{"compound": "α-AlF3(01-12) at its fivefold site", "system": "reaction Al* + 3 F* + 3 Sn(acac)2(g) → Al vacancy + Al(acac)3(g) + 3 SnF(acac)(g) at a top Al atom (originally bonded to 5 F), 1.92 nm² cell", "method": "rev-vdW-DF2//r2SCAN+rVV10", "remark": "r2SCAN+rVV10 missed its lab check on which materials etch", "overall reaction energy, normalized per atom removed [eV]": 3.07}
{"compound": "amorphous In-Ga-Zn oxide (In:Ga:Zn = 2:3:1)", "system": "O atom (bonded to 3 Ga at 1.86 to 1.92 Å), defect-free, quenched sample 1", "method": "r2SCAN with semicore states", "remark": "such values missed their lab check; a learned potential made the glass", "¹⁷O C_Q [MHz]": 6.65}
{"compound": "undercoordinated Si atom with three C neighbours near the interface of 4H-SiC/SiO2 on the polar faces of the 4H-SiC", "system": "0.8 Å into the 4H-SiC from interface 1, the Si face, (0001), of 4H-SiC against SiO2, total charge -1, reaction: Si-H + H in a bond of the channel → bare Si + H2", "method": "HISS", "remark": "one path at one site in one model; the bonds that change differ from those named; an end point may not be fully relaxed; the path dips below its end; the reactants have a lower arrangement; the same calculation in HSE06 missed its lab check", "ΔE = E_final − E_initial [eV]": -0.67}
{"compound": "a-InGaO (In:Ga = 1:1)", "system": "O atom (bonded to 2 In and 1 Ga; 2.71 Å from the defect) at interstitial H (charge -1; as H on metal; nearest metals Ga at 1.6 Å, Ga at 2.5 Å, Ga at 2.5 Å, In at 2.9 Å and Ga at 3.2 Å)", "method": "r²SCAN", "remark": "not checked against measurements; a learned potential made the glass; usually not the lowest form at this charge; without the cell's charged background, about 0.2 eV higher per unit of positive charge; with the core hole its sign may differ", "O 1s binding energy shift in the initial-state approximation, relative to the O mean in the pristine film [eV]": -0.33, "initial-state O 1s core-level binding energy shift relative to the same atom in the defect-free structure [eV]": -0.03}